Simulation summary

According to DFT (PBEsol), Ag₂Pd₃Y₃ [P6₃/mcm] has a lowest zone-center optical phonon frequency (negative if imaginary) of 33.51 cm⁻¹.
At the optB86b-vdW level, a neutral O vacancy (site 1 of 8) in TiGeO₄ [Cm] (36-atom cell, chemical potentials of the pure elements) (remark: doubtful: it includes the strain energy of another functional's geometry) shows a formation energy of 4.4 eV.
At the HISS+SOC level, LaScO3 [P21/m] (remark: doubtful) shows an orientationally averaged effective hole mass (harmonic average) of 2.611 m₀.
At the hybrid DFT (HSE06) level, Ni₅Mn [Cmmm] shows an electronic DOS in a window of about ±0.2 eV centered on the Fermi energy of 0.304 states/eV per atom, a spin polarization near the Fermi level of -24.29 % and a maximum spin magnetic moment on a single atom of 3.911 Bohr magnetons.
According to PBEsol+DMFT, Co₅Ru [P3̄m1] has a largest long-lived d-shell local moment in the paramagnetic state of 0.769 Bohr magnetons and a largest instantaneous d-shell magnetic moment of 1.630 Bohr magnetons.
At the DFT (r2SCAN) level, NiMg₂Si [P6₃/mmc] shows a V/N of 16 Å3/atom.
According to optB88-vdW, Mo2W2Cr9 [R3m] (remark: doubtful: it includes the strain energy of another functional's geometry) has a formation energy referenced to the R3̄m phases of W₄Cr₉ and Mo₄Cr₉ of 0.339 meV atom⁻¹.
At the r2SCAN+SOC level, Hg₃STe₂ (100) [Cmc2₁] (thickness t = 6.7 Å) (remark: doubtful: it includes the strain energy of another functional's geometry) shows a surface energy of 0.1 J/m2.
At the vdW-DF-cx level, Mn replacing Ni in GaNi₄Sc [F4̄3m] (1 of 16 replaced) (remark: doubtful: it includes the strain energy of another functional's geometry) shows a substitution energy E_sub of 0.6 eV.
At the PET-OMat-S (machine-learned potential) level, a neutral Sr-on-In antisite defect in InZnSr₆ [C2/m] (32-atom cell, chemical potentials of the pure elements) shows a formation energy of 1.8 eV.
According to mBEEF, the (100) surface of BaZn2AsSb [P4/nmm] (4.8 Å film) has an electron work function of 4.0 eV.
At the vdW-DF-C09 level, AlCu₂Ca (101̄0) [R3̄m] (thickness t = 12.1 Å) shows an electron work function of 3.3 eV.
According to DFT (PBEsol), InCaAs [P4/nmm] has a calculated band gap of 0.0 eV.
At the HSE06+D3(BJ) level, a sheet of 3R-WS2 [R3m] (3 layers) (remark: doubtful) shows a CBM depth below vacuum of 3.9 eV.
According to hybrid DFT (HSE06), NiCoZn₂Mg₄F₁₆ [P1̄] has a maximum spin magnetic moment on a single atom of 2.783 Bohr magnetons.
At the DFT (r2SCAN) level, LuCsTe₂ (112̄0) [R3̄m] (thickness t = 8.8 Å) shows a CBM depth below vacuum of 2.3 eV.
According to SevenNet-l3i5 (machine-learned potential), GaScSi₂O₇ [C2] has a bulk modulus B of 157 GPa.
According to DD-RSH-CAM, a neutral Bi vacancy in Bi₂SrLi₄ [R3̄m] (supercell of 49 atoms) (remark: doubtful) has a net spin magnetisation per cell of 1 Bohr magnetons.
At the rVV10 level, a neutral S vacancy (site 3 of 5) in Mo4S5SeTe2 [Pm] (24-atom cell) (remark: doubtful) shows a net spin magnetisation per cell of 0.123 Bohr magnetons and a maximum spin magnetic moment on a single atom of 0.048 Bohr magnetons.
According to AM05, a neutral O vacancy (site 1 of 6) in WZn₂CuO₆ [P1] (supercell of 30 atoms) has a net spin magnetisation per cell of 1 Bohr magnetons and a maximum spin magnetic moment on a single atom of 0.372 Bohr magnetons.
According to hybrid DFT (HSE06), a neutral W-on-Ta antisite defect (next to 4 Mo, 4 Ta and 6 W) in ordered TaW₁.₅Mo₁.₅ [Pmm2] (32-atom cell, chemical potentials of the pure elements) (remark: doubtful: it includes the strain energy of another functional's geometry) has a formation energy of 0.3 eV.
At the DFT (r2SCAN) level, Co₃W (100) [I4/mmm] (thickness t = 5.3 Å) (remark: doubtful) shows a total magnetic moment per atom of 0.8 μB per atom.
At the hybrid DFT (HSE06) level, AlCuTi (112̄0) [P6̄m2] (thickness t = 8.4 Å) shows an electron work function of 4.5 eV.
According to DFT (PBEsol), V₂Ta₃Si [Cmmm] has an electronic DOS in a window of about ±0.4 eV centered on the Fermi energy of 0.991 states/eV per atom and a formation energy referenced to the Cmmm phases of V₅Si and Ta₅Si of 27.49 meV atom⁻¹.